RPBE run on interstitial oxygen impurity at the 31° asymmetrical (5̄ 3̄ 4)/(3̄ 2 1) boundary in CuAl₂ (θ phase), site ranked 1 of 88 from the most stable by a learned potential, 0.91 solute atoms per nm² (remark: not checked against measurements) finished: E_seg (vs. most stable site in bulk CuAl₂, negative = bound) = -0.31 eV